MgO (magnesium oxide), interstitial Pd, in the growth that favours it most, with chemical potentials relative to the elements of 0 eV for Pd by r2SCAN with HSE06 band edges (remark: a lower state may be missing; not checked against measurements) → E_f(q = +2, E_F = E_VBM) 4.42 eV, E_f(q = +1, E_F = E_VBM) 6.58 eV, E_f(q = 0, E_F = E_VBM) 9.70 eV, E_f(q = -1, E_F = E_VBM) 16.81 eV, defect formation energy at mid-gap 9.70 eV
amorphous-phase Ga₂O₃, Ga atom (bonded to 4 O; 3.28 Å from the defect) at interstitial H (charge +1; as a hydroxyl; nearest metals Ga at 2.4 Å, Ga at 2.5 Å, Ga at 2.8 Å, Ga at 3.3 Å and Ga at 3.3 Å) by r2SCAN meta-GGA (remark: such values missed their lab check; a learned potential made the glass; includes a lasting rearrangement of the glass; the sign means little, as η is near 1) → ⁷¹Ga quadrupolar coupling constant C_Q 27.8 MHz, η_Q 0.97
hydroxylated m-HfO₂(-111) with 2.3 terminal and 2.3 bridging OH groups per nm², reaction O-Hf(NEtMe)3* + OH → O-Hf(NEtMe)2(OH)* + NEtMe (ligand's substitution by a radical; following O-H* + Hf(NEtMe)4 → O-Hf(NEtMe)3* + HNEtMe; the grafted Hf is bonded to two O of the surface), 1.31 nm² cell by r2SCAN+rVV10 (remark: not checked against measurements) → energy of the separated products relative to the separated reactants -1.96 eV, energy of reaction from isolated reactants to isolated products, at the best site identified -2.06 eV
stack of MoS2, WS2 and WS2 (bottom to top) in AbA BaB CbC stacking, sites lettered from the bottom, anions in capitals, strained to a common lattice by DFT-LDA (remark: not checked against measurements) → valence band edge referenced to the upper vacuum level -5.316 eV, conduction band edge E_c relative to the vacuum level on the upper side -4.299 eV